Calculated properties

Calculations on a neutral lanthanum monovacancy (V_La) in CuLaO3 (P21/c, monoclinic) (supercell of 40 atoms) with r2SCAN+D4 yield a net magnetic moment of the simulation cell (spin only) of 3 Bohr magnetons and a maximum local spin moment of 0.546 Bohr magnetons.
Calculations on substitutional tin on the gallium site (Sn_Ga) in a sheet of GaRhSe3 (1 out of 4) with DFT (LDA) (remark: doubtful) yield a net magnetic moment of the simulation cell (spin only) of 0.180 Bohr magnetons and a maximum local spin moment of 0.030 Bohr magnetons.
With SCAN+rVV10, we obtain for substitutional hafnium on the titanium site (Hf_Ti) in pyrochlore gadolinium titanate (1 out of 8) a net magnetic moment of the simulation cell (spin only) of 56 Bohr magnetons and a maximum local spin moment of 6.828 Bohr magnetons.
With DFT-PBEsol, we obtain for a neutral Cl interstitial in KCdBiCl6 (P312) (27-atom cell) a net magnetic moment of the simulation cell (spin only) of 1 Bohr magnetons and a maximum local spin moment of 0.448 Bohr magnetons.
With vdW-DF-cx+U, we obtain for a neutral aluminum-on-yttrium antisite (Al_Y) in AlCoS7Y3 (P63, hexagonal) (supercell of 24 atoms) a net magnetic moment of the simulation cell (spin only) of 4 Bohr magnetons and a maximum local spin moment of 2.288 Bohr magnetons.
With SCAN+rVV10, we obtain for substitutional hafnium on the copper site (Hf_Cu) in copper(I) tetracyanoborate (CuBC4N4) (P-43m, cubic) (1 out of 4) a net magnetic moment of the simulation cell (spin only) of 1 Bohr magnetons and a maximum local spin moment of 0.404 Bohr magnetons.
With PBEsol+SOC, we obtain for substitutional chromium on the zirconium site (Cr_Zr) in cubic perovskite barium zirconate (25% Cr substitution) a net magnetic moment of the simulation cell (spin only) of 2 Bohr magnetons, a maximum local spin moment of 1.924 Bohr magnetons and a largest orbital moment magnitude on any atom of 0.173 Bohr magnetons.
With PBEsol+SOC, we obtain for substitutional selenium on the chlorine site (Se_Cl) in Cl6LiLuRb2 (Fm-3m, cubic) (8.33% Se substitution) a net magnetic moment of the simulation cell (spin only) of 0.995 Bohr magnetons, a maximum local spin moment of 0.466 Bohr magnetons and a largest orbital moment magnitude on any atom of 0.262 Bohr magnetons.
Calculations on substitutional platinum on the manganese site (Pt_Mn) in MnNaO6Si2 clinopyroxene (1 out of 4) with r2SCAN+rVV10 yield a net magnetic moment of the simulation cell (spin only) of 13 Bohr magnetons and a maximum local spin moment of 4.258 Bohr magnetons.
With DFT-r2SCAN, we obtain for substitutional magnesium on the indium site (Mg_In) (site 2 of 5) in As3GaIn5P3 (Pm, monoclinic) (1 out of 10) (remark: doubtful) a net magnetic moment of the simulation cell (spin only) of 0.333 Bohr magnetons and a maximum local spin moment of 0.050 Bohr magnetons.
With DFT-r2SCAN, we obtain for substitutional nickel on the silicon site (Ni_Si) in CN4Si2 (Pc, monoclinic) (1 out of 8) a net magnetic moment of the simulation cell (spin only) of 4 Bohr magnetons and a maximum local spin moment of 1.859 Bohr magnetons.
With r2SCAN+rVV10, we obtain for Mn substituting for Si (site 1 of 7) in 21R-SiC (R3m) (3.57% Mn) a net magnetic moment of the simulation cell (spin only) of 3 Bohr magnetons and a maximum local spin moment of 2.824 Bohr magnetons.
Calculations on substitutional chlorine on the selenium site (Cl_Se) in Al2Se4Te (I4/m, tetragonal) (1 out of 16) with LMBJ yield a net magnetic moment of the simulation cell (spin only) of 1 Bohr magnetons and a maximum local spin moment of 0.418 Bohr magnetons.
Calculations on substitutional indium on the iridium site (In_Ir) in Co5IrNi (I4mm, tetragonal) (1 out of 5) with DFT-r2SCAN (remark: doubtful) yield a net magnetic moment of the simulation cell (spin only) of 52.48 Bohr magnetons.
With DFT-r2SCAN, we obtain for substitutional germanium on the gallium site (Ge_Ga) in GaMg2N4P (Pmn21, orthorhombic) (1 out of 4) a net magnetic moment of the simulation cell (spin only) of 1 Bohr magnetons and a maximum local spin moment of 0.166 Bohr magnetons.
With DFT-PBEsol, we obtain for F substituting for O (site 3 of 4) in Ca3Mn2O7 (Cmc21) (1 in 28) (remark: not the ground state; doubtful: the moment doesn't fit the electron count, so bands are partly filled on this k-mesh) a net magnetic moment of the simulation cell (spin only) of 24.56 Bohr magnetons and a maximum local spin moment of 2.565 Bohr magnetons.
Calculations on a neutral Ni vacancy (site 1 of 2) in LiNi2IO6 (R3) (40-atom cell) with PBEsol+SOC yield a net magnetic moment of the simulation cell (spin only) of 0.069 Bohr magnetons, a maximum local spin moment of 1.404 Bohr magnetons and a largest orbital moment magnitude on any atom of 0.133 Bohr magnetons.
With MS0, we obtain for substitutional zinc on the lead site (Zn_Pb) in pyrite-type lead dioxide (25% Zn substitution) (remark: doubtful: the moment doesn't fit the electron count, so bands are partly filled on this k-mesh) a net magnetic moment of the simulation cell (spin only) of 2.112 Bohr magnetons and a maximum local spin moment of 0.314 Bohr magnetons.
Calculations on a neutral zinc monovacancy (V_Zn) in BeTe2Zn (P-4m2, tetragonal) (supercell of 32 atoms) with r2SCAN+D3(BJ) (remark: doubtful: the moment doesn't fit the electron count, so bands are partly filled on this k-mesh) yield a net magnetic moment of the simulation cell (spin only) of 0.889 Bohr magnetons and a maximum local spin moment of 0.087 Bohr magnetons.
With DFT-r2SCAN, we obtain for substitutional antimony on the magnesium site (Sb_Mg) (site 1 of 2) in Mg2MnO6Pb (R3, rhombohedral) (1 out of 8) (remark: doubtful: the moment doesn't fit the electron count, so bands are partly filled on this k-mesh) a net magnetic moment of the simulation cell (spin only) of 12.78 Bohr magnetons and a maximum local spin moment of 2.922 Bohr magnetons.
Calculations on substitutional fluorine on the oxygen site (F_O) (site 1 of 3) in Ruddlesden–Popper K2O7SrTa2 (1 out of 14) with DD-RSH-CAM (remark: doubtful) yield a net magnetic moment of the simulation cell (spin only) of 0.000 Bohr magnetons and a maximum local spin moment of 0.000 Bohr magnetons.
Calculations on substitutional molybdenum on the zirconium site (Mo_Zr) in zirconia (ZrO2) (P42/nmc, tetragonal) (1 out of 8) with DFT-r2SCAN yield a net magnetic moment of the simulation cell (spin only) of 2 Bohr magnetons and a maximum local spin moment of 1.668 Bohr magnetons.
With DFT-PBEsol, we obtain for a neutral copper monovacancy (V_Cu) in CuGaO8W2 (C2/c, monoclinic) (supercell of 48 atoms) a net magnetic moment of the simulation cell (spin only) of 1 Bohr magnetons and a maximum local spin moment of 0.277 Bohr magnetons.
With r2SCAN+rVV10, we obtain for a neutral manganese-on-iridium antisite (Mn_Ir) in IrMnPt2 (P4/mmm, tetragonal) (supercell of 32 atoms) (remark: doubtful: the run may have ended in a false, metastable or unconverged electronic or spin state) a net magnetic moment of the simulation cell (spin only) of 4.352 Bohr magnetons.